Relaxed structures from a DFT study of interstitial Ni in MgZnSe2 (P-4m2)

They can include metastable forms and reference structures, such as a clean host or a free molecule. Learned potentials proposed many of the starting structures, and made any amorphous part.

A periodic cell (Mg12NiSe24Zn12), relaxed in HSE06:
49
Lattice="-4.0806 -8.1612 -5.8158 4.0806 -8.1612 5.8158 -8.1612 4.0806 5.8158" pbc="T T T"
Zn -6.163 -6.121 -2.958
Zn -2.138 -10.196 -2.919
Zn -2.133 -6.13 -2.935
Se -2.055 -12.229 -1.557
Se -6.2 -8.157 -1.558
Se -6.118 -4.083 -1.585
Se -2.063 -4.095 -1.568
Se -2.144 -8.142 -1.389
Mg -8.166 -4.084 -0.105
Mg -0.023 -12.215 -0.033
Mg -4.229 -8.159 0.026
Mg -0.016 -8.148 -0.014
Mg -12.219 -4.092 0
Mg -4.098 -4.1 -0.04
Mg -0.041 -4.107 -0.033
Se -0.057 -14.265 1.467
Se -4.106 -10.211 1.506
Se -0.001 -10.19 1.498
Se -8.116 -6.077 1.491
Se -4.082 -6.113 1.516
Se 0 -6.119 1.518
Se -8.133 -2.089 1.49
Se -4.094 -2.053 1.476
Se -0.063 -2.07 1.485
Ni -9.011 -4.108 2.533
Zn -6.145 -10.205 2.88
Zn -2.044 -10.192 2.867
Zn -6.096 -6.104 2.913
Zn -2.039 -6.132 2.897
Zn -2.082 -2.054 2.886
Zn -6.101 -2.048 2.888
Se -6.146 -12.257 4.236
Se -6.14 -8.167 4.27
Se -2.058 -8.173 4.279
Se 2.056 -8.165 4.274
Se -6.119 -4.069 4.302
Se -2.061 -4.085 4.276
Se -6.164 0.002 4.259
Mg -4.11 -8.193 5.788
Mg 0.003 -8.174 5.774
Mg -4.081 -4.077 5.821
Mg -0.013 -4.075 5.78
Mg -4.151 0.031 5.793
Se -4.107 -6.145 7.297
Se -0.034 -6.128 7.286
Se -4.097 -2.013 7.308
Zn -6.13 -6.12 8.704
Zn -2.068 -6.133 8.67
Zn -6.123 -2.041 8.712

A periodic cell (Mg12NiSe24Zn12, charge +3, net moment 3 μB), relaxed in HSE06:
49
Lattice="-4.0806 -8.1612 -5.8158 4.0806 -8.1612 5.8158 -8.1612 4.0806 5.8158" pbc="T T T"
Zn -2.073 -10.198 -2.896
Zn -6.335 -6.139 -2.765
Zn -2.023 -6.126 -2.722
Se -6.098 -8.193 -1.563
Se -6.04 -4.084 -1.558
Se -2.087 -12.238 -1.549
Se -2.047 -8.19 -1.503
Se -2.018 -4.061 -1.504
Mg -0.161 -12.118 0.014
Mg -8.108 -8.187 -0.018
Mg -4.092 -8.17 -0.009
Mg -7.999 -4.204 0.002
Mg -4.035 -4.13 0.015
Mg -0.013 -4.101 0.035
Mg -0.127 -0.128 -0.008
Mg -0.055 -8.143 0.052
Se 0.155 -14.292 1.425
Se -8.271 -2.045 1.433
Se -4.055 -10.201 1.51
Se -4.057 -6.162 1.542
Se -0.006 -6.116 1.532
Se 0.001 -2.071 1.534
Se -4.085 -2.05 1.475
Se -0.007 -10.174 1.553
Se -8.167 -6.181 1.553
Zn -6.122 -10.209 2.712
Zn -6.099 -5.85 2.723
Zn -2.045 -10.17 2.913
Zn 2.002 -10.201 2.94
Zn -2.008 -6.101 2.929
Zn 2.011 -6.113 2.906
Zn -2.051 -2.079 2.871
Zn -5.879 -2.045 3.056
Se 2.014 -8.15 4.267
Se -2.022 -8.147 4.285
Se -6.166 -4.076 4.34
Se -2.08 -4.07 4.282
Se -6.122 0.002 4.327
Se -6.097 -12.124 4.401
Se -6.126 -8.295 4.417
Ni -6.107 -10.209 5.807
Mg 0.006 -8.161 5.79
Mg -3.948 -8.017 5.841
Mg -4.071 -4.056 5.812
Mg -0.042 -4.034 5.763
Se 0.006 -6.085 7.29
Se -4.116 -2.033 7.332
Se -4.099 -6.05 7.39
Zn -2.023 -6.362 8.546

A periodic cell (Mg12NiSe24Zn12, charge +3, net moment 3 μB), relaxed in DD-RSH-CAM:
49
Lattice="-4.0806 -8.1612 -5.8158 4.0806 -8.1612 5.8158 -8.1612 4.0806 5.8158" pbc="T T T"
Zn -6.233 -6.139 -2.846
Zn -2.027 -6.132 -2.807
Se -2.088 -12.242 -1.508
Se -6.1 -8.179 -1.54
Se -2.053 -8.183 -1.491
Se -6.06 -4.091 -1.547
Se -2.035 -4.069 -1.499
Mg -0.117 -12.116 0.009
Mg -8.121 -8.177 -0.012
Mg -4.103 -8.166 0.003
Mg -0.015 -8.14 -0.011
Mg -8.019 -4.202 0.016
Mg -4.065 -4.109 0.011
Mg -0.083 -0.14 -0.014
Se 0.056 -14.301 1.45
Se -4.07 -10.198 1.504
Se -8.151 -6.179 1.545
Se -4.074 -6.143 1.513
Se -8.192 -2.041 1.456
Se -4.084 -2.047 1.469
Se -0.015 -10.138 1.56
Se -0.01 -6.109 1.556
Se -0.008 -2.115 1.555
Zn -6.124 -10.205 2.775
Zn -6.098 -5.994 2.841
Zn -2.072 -10.185 2.926
Zn 2.032 -10.204 2.896
Zn -10.195 -6.119 2.889
Zn -2.065 -6.104 2.928
Zn -2.082 -2.063 2.897
Zn -5.987 -2.045 2.979
Se 2.01 -8.157 4.305
Se -2.027 -8.146 4.295
Se -6.139 -4.068 4.329
Se -2.07 -4.076 4.304
Se -6.102 -0.007 4.317
Se -6.091 -12.223 4.373
Se -6.124 -8.169 4.367
Ni -6.105 -10.191 5.776
Mg -0.016 -8.155 5.816
Mg -3.972 -8.023 5.843
Mg -4.08 -4.061 5.815
Mg -0.051 -4.058 5.804
Mg -8.146 -0.025 5.778
Se 0.006 -6.098 7.299
Se -4.101 -2.034 7.321
Se -4.076 -6.053 7.377
Zn -2.015 -6.237 8.652
Zn -6.113 -2.033 8.698

A periodic cell (Mg12NiSe24Zn12, charge +2, net moment 2 μB), relaxed in DD-RSH-CAM:
49
Lattice="-4.0806 -8.1612 -5.8158 4.0806 -8.1612 5.8158 -8.1612 4.0806 5.8158" pbc="T T T"
Ni -4 -8.181 -2.907
Zn -6.272 -6.012 -2.929
Se -6.072 -8.179 -1.561
Se -2.052 -12.312 -1.508
Se -2.031 -8.18 -1.492
Se -6.129 -4.077 -1.495
Se -2.046 -4.045 -1.485
Mg -8.176 -4.085 -0.008
Mg -4.097 -4.105 0
Mg -4.093 -8.177 0.178
Se -0.014 -14.334 1.501
Se -4.085 -10.262 1.519
Se -0.028 -10.262 1.501
Se -8.108 -6.138 1.478
Se -4.09 -6.099 1.534
Se -0.021 -6.093 1.493
Se -8.133 -2.046 1.486
Se -4.128 -2.048 1.465
Se -0.011 -2.025 1.494
Zn -6.129 -10.225 2.894
Zn -2.056 -10.211 2.913
Zn -10.074 -6.294 2.875
Zn -6.11 -6.14 2.947
Zn -2.048 -6.146 2.911
Zn -2.186 -2.185 2.884
Zn -6.124 -2.058 2.919
Zn -10.083 -1.896 2.889
Se 1.983 -8.178 4.242
Se -6.093 -12.268 4.271
Se -6.114 -8.198 4.298
Se -2.054 -8.179 4.282
Se -6.151 -4.09 4.31
Se -2.06 -4.121 4.314
Se -6.073 0.002 4.284
Mg -8.15 -8.134 5.742
Mg -8.12 -0.063 5.73
Mg -4.072 -8.165 5.794
Mg -0.025 -8.18 5.771
Mg -4.106 -4.112 5.809
Mg -0.023 -4.092 5.795
Mg -4.097 -0.031 5.841
Mg -8.077 -4.1 5.916
Se -4.095 -6.144 7.306
Se -0.041 -6.144 7.267
Se -4.07 -2.066 7.299
Zn -6.127 -6.135 8.676
Zn -2.062 -6.131 8.682
Zn -6.119 -2.068 8.664
Mg -4.105 -4.097 11.422

A periodic cell (Mg12NiSe24Zn12, charge +1, net moment 1 μB), relaxed in DD-RSH-CAM with forces of up to 0.11 eV/Å left:
49
Lattice="-4.0806 -8.1612 -5.8158 4.0806 -8.1612 5.8158 -8.1612 4.0806 5.8158" pbc="T T T"
Zn -6.155 -6.124 -2.954
Zn -2.162 -10.294 -2.913
Zn -2.131 -6.064 -2.918
Se -6.118 -4.088 -1.557
Se -2.08 -12.27 -1.503
Se -6.147 -8.155 -1.541
Se -2.091 -8.177 -1.494
Se -2.059 -4.072 -1.52
Mg -8.188 -4.087 -0.153
Mg -0.033 -12.241 -0.015
Mg -4.169 -8.173 0.024
Mg -4.106 -4.077 -0.028
Mg -0.029 -4.087 -0.012
Mg -0.044 -8.154 0.077
Se -8.229 -6.138 1.441
Se -8.193 -2.037 1.438
Se -0.031 -14.291 1.471
Se -4.114 -10.217 1.484
Se -0.024 -10.218 1.496
Se -4.107 -6.113 1.478
Se -0.036 -6.099 1.513
Se -4.096 -2.036 1.464
Se -0.054 -2.041 1.478
Ni -8.259 -4.093 2.831
Zn -6.101 -1.965 2.849
Zn -6.163 -10.21 2.856
Zn -2.07 -10.205 2.875
Zn 2.013 -10.195 2.891
Zn -6.13 -6.165 2.857
Zn -2.077 -6.119 2.902
Zn 2.009 -6.137 2.9
Zn -2.08 -2.043 2.893
Se -6.18 -12.245 4.247
Se -6.18 -8.171 4.265
Se -2.062 -8.17 4.274
Se 2.019 -8.169 4.288
Se -6.179 -4.06 4.28
Se -2.101 -4.077 4.291
Se -6.18 0.023 4.266
Mg -4.119 -8.123 5.72
Mg -4.128 -0.046 5.723
Mg -0.024 -8.155 5.779
Mg 4.056 -8.166 5.786
Mg -4.11 -4.075 5.82
Mg -0.059 -4.091 5.794
Se -4.132 -6.137 7.277
Se -0.033 -6.128 7.291
Se -4.133 -2.024 7.289
Zn -2.08 -6.112 8.658

A periodic cell (Mg12NiSe24Zn12), relaxed in HSE06:
49
Lattice="-4.0806 -8.1612 -5.8158 4.0806 -8.1612 5.8158 -8.1612 4.0806 5.8158" pbc="T T T"
Zn -6.17 -6.114 -2.951
Zn -2.13 -10.193 -2.936
Zn -2.133 -6.133 -2.942
Se -2.053 -12.218 -1.551
Se -6.184 -8.156 -1.565
Se -6.123 -4.08 -1.568
Se -2.06 -4.099 -1.559
Se -2.125 -8.134 -1.416
Mg -8.182 -4.089 -0.096
Mg -0.022 -12.213 -0.026
Mg -4.205 -8.154 0.011
Mg -0.021 -8.15 0.004
Mg -12.213 -4.094 0.003
Mg -4.097 -4.098 -0.034
Mg -0.036 -4.112 -0.031
Se -0.057 -14.269 1.472
Se -4.098 -10.202 1.503
Se -0.002 -10.194 1.508
Se -8.121 -6.098 1.481
Se -4.076 -6.115 1.511
Se 0.004 -6.116 1.528
Se -8.154 -2.08 1.491
Se -4.098 -2.05 1.474
Se -0.063 -2.071 1.489
Ni -8.955 -4.13 2.517
Zn -6.145 -10.202 2.869
Zn -2.049 -10.194 2.878
Zn 2.03 -10.202 2.908
Zn -6.101 -6.114 2.901
Zn -2.037 -6.127 2.902
Zn 2.046 -6.116 2.915
Zn -2.087 -2.058 2.89
Zn -6.116 -2.046 2.88
Se -6.153 -12.254 4.224
Se -6.148 -8.167 4.269
Se -2.056 -8.171 4.286
Se 2.063 -8.162 4.291
Se -6.141 -4.074 4.292
Se -2.066 -4.084 4.285
Se -6.167 -0.002 4.255
Mg -4.113 -8.187 5.781
Mg 0.004 -8.167 5.78
Mg -4.104 -4.08 5.811
Mg -0.015 -4.065 5.781
Mg -4.142 0.015 5.776
Se -4.118 -6.143 7.299
Se -0.033 -6.118 7.285
Se -4.104 -2.019 7.306
Zn -2.075 -6.133 8.662

A periodic cell (Mg12NiSe24Zn12), relaxed in DD-RSH-CAM:
49
Lattice="-4.0806 -8.1612 -5.8158 4.0806 -8.1612 5.8158 -8.1612 4.0806 5.8158" pbc="T T T"
Zn -6.161 -6.123 -2.954
Zn -2.131 -10.2 -2.921
Zn -2.129 -6.127 -2.933
Se -6.116 -4.082 -1.567
Se -2.055 -12.232 -1.537
Se -6.191 -8.159 -1.543
Se -2.063 -4.09 -1.548
Se -2.131 -8.143 -1.396
Mg -8.159 -4.086 -0.096
Mg -0.021 -12.22 -0.03
Mg -4.21 -8.157 0.017
Mg -0.018 -8.15 -0.011
Mg -4.098 -4.097 -0.036
Mg -0.039 -4.104 -0.03
Se -0.053 -14.272 1.453
Se -4.106 -10.208 1.489
Se -0.004 -10.193 1.483
Se -8.129 -6.086 1.475
Se -4.086 -6.113 1.498
Se -0.003 -6.119 1.501
Se -8.147 -2.082 1.476
Se -4.096 -2.051 1.462
Se -0.059 -2.064 1.47
Ni -9.007 -4.11 2.525
Zn -6.145 -10.205 2.883
Zn -2.048 -10.191 2.868
Zn -6.106 -6.106 2.908
Zn -2.043 -6.13 2.895
Zn -2.08 -2.053 2.887
Zn -6.109 -2.046 2.884
Se -6.143 -12.256 4.261
Se -6.141 -8.166 4.286
Se -2.059 -8.171 4.292
Se 2.048 -8.165 4.292
Se -6.127 -4.069 4.312
Se -2.06 -4.084 4.293
Se -6.163 0.001 4.277
Mg -4.109 -8.19 5.789
Mg -0.004 -8.172 5.776
Mg -4.085 -4.078 5.815
Mg -0.013 -4.074 5.784
Mg -4.144 0.026 5.792
Mg -8.147 4.068 5.809
Se -4.105 -6.142 7.284
Se -0.031 -6.127 7.271
Se -4.097 -2.018 7.293
Zn -6.131 -6.119 8.703
Zn -2.066 -6.132 8.675
Zn -6.124 -2.042 8.711

A periodic cell (Mg12NiSe24Zn12), relaxed in DD-RSH-CAM with forces of up to 0.13 eV/Å left:
49
Lattice="-4.0806 -8.1612 -5.8158 4.0806 -8.1612 5.8158 -8.1612 4.0806 5.8158" pbc="T T T"
Zn -2.191 -10.159 -3.03
Zn -2.192 -6.148 -3.007
Zn -6.208 -6.105 -2.942
Se -2.066 -12.167 -1.565
Se -6.154 -8.169 -1.567
Se -2.08 -4.13 -1.571
Se -6.149 -4.08 -1.539
Se -2.101 -8.117 -1.304
Mg -0.044 -12.183 -0.052
Mg -8.227 -4.099 -0.108
Mg -0.062 -4.148 -0.057
Mg -4.213 -8.143 0.05
Mg -4.103 -4.09 -0.043
Mg -0.013 -8.147 0.109
Mg -12.114 -4.099 0.091
Se -0.129 -14.226 1.441
Se -8.024 -6.173 1.45
Se -0.147 -2.125 1.446
Se -4.104 -10.21 1.489
Se 0.007 -10.213 1.532
Se -4.042 -6.091 1.511
Se -8.115 -2.026 1.462
Se -4.108 -2.046 1.457
Se 0.043 -6.096 1.552
Ni -8.885 -4.122 2.517
Zn -6.153 -10.211 2.855
Zn -2.059 -10.204 2.882
Zn 2.038 -10.194 2.941
Zn -6.042 -6.16 2.912
Zn -2.011 -6.112 2.907
Zn -2.115 -2.083 2.891
Zn -6.095 -1.988 2.878
Zn 2.07 -6.115 2.958
Se -6.161 -12.263 4.207
Se -6.136 -8.195 4.297
Se -2.028 -8.166 4.282
Se 2.125 -8.161 4.342
Se -6.225 -4.069 4.269
Se -2.099 -4.087 4.324
Se -6.16 0.027 4.287
Mg -4.106 -0.026 5.75
Mg -4.08 -8.158 5.758
Mg 0.033 -8.169 5.765
Mg -4.162 -4.084 5.793
Mg -0.016 -4.067 5.772
Se -4.143 -6.138 7.271
Se -0.052 -6.125 7.258
Se -4.114 -2.036 7.283
Zn -2.091 -6.136 8.636

A periodic cell (Mg12NiSe24Zn12, charge +1, net moment 1 μB), relaxed in DD-RSH-CAM:
49
Lattice="-4.0806 -8.1612 -5.8158 4.0806 -8.1612 5.8158 -8.1612 4.0806 5.8158" pbc="T T T"
Zn -6.171 -6.037 -2.888
Ni -4.07 -8.076 -2.841
Se -2.05 -12.213 -1.482
Se -6.111 -4.048 -1.468
Se -2.046 -4.012 -1.469
Se -6.124 -8.136 -1.441
Se -2.028 -8.099 -1.446
Mg -4.076 -12.21 0.038
Mg -4.082 -4.057 0.037
Mg -8.163 -4.048 0.023
Mg -8.207 -8.128 0.081
Mg -4.074 -8.13 0.15
Mg 0.047 -8.1 0.092
Se 0.02 -14.234 1.505
Se -0.011 -10.176 1.528
Se -8.15 -6.074 1.543
Se -8.13 -2.003 1.519
Se -4.093 -2.01 1.519
Se -0.027 -1.984 1.534
Se -4.074 -10.195 1.558
Se -4.082 -6.062 1.565
Se -0.011 -6.043 1.55
Zn -6.12 -10.169 2.938
Zn -2.035 -10.171 2.947
Zn 2.037 -10.156 2.912
Zn -10.157 -6.116 2.946
Zn 2.042 -6.08 2.914
Zn -6.108 -2.01 2.941
Zn -10.111 -1.921 2.925
Zn -6.118 -6.074 2.961
Zn -2.045 -6.087 2.96
Zn -2.122 -2.067 2.958
Se -6.101 -12.216 4.316
Se -6.108 -8.13 4.326
Se -2.035 -8.134 4.329
Se 2.021 -8.123 4.306
Se -6.134 -4.037 4.35
Se -6.108 0.041 4.336
Se -2.041 -4.059 4.365
Mg -8.149 -8.079 5.79
Mg -4.071 -8.111 5.838
Mg 0 -8.131 5.83
Mg -8.148 0.024 5.813
Mg -4.097 -4.048 5.851
Se -0.001 -6.098 7.338
Se -4.077 -6.079 7.355
Se -4.072 -2.014 7.355
Zn -2.038 -6.095 8.745
Mg -4.082 -4.039 11.555
